Computed values

crystal, system, theory, remark, "adsorption energy, negative when adsorption is favourable [eV]"
"MoO2Cl2 on the unhydroxylated, clean rutile TiO2(110) slab", associative (non-dissociative) adsorption at 0.87 nm⁻², r2SCAN+rVV10, "not checked against measurements; depends on the slab's thickness; at best metastable, as a reacted form is lower in r2SCAN+rVV10", -1.51